Compound  Space group  System  Method  γ_surf [J m-2]
Ti3P  P4_2/n  (120) slab  r2SCAN  2.16